Calculated properties

Calculations on the reaction of In(NH$_2$)F$_2$ with NH$_3$ to form In(NH$_2$)$_2$F and HF in the gas phase with ωB97X-D3(BJ) yield a r(In–F) of the reacting bond in the first reactant of 1.94 angstrom, a first-reactant Mayer bond order for the In–F bond that undergoes reaction of 0.86, a q$_{Hirshfeld}$(In) in the first reactant of 0.87 e, a R_H–N (reacting bond in reactant 2) of 1.01 angstrom and a BO_Mayer(H–N) of the reacting bond in reactant 2 of 1.00.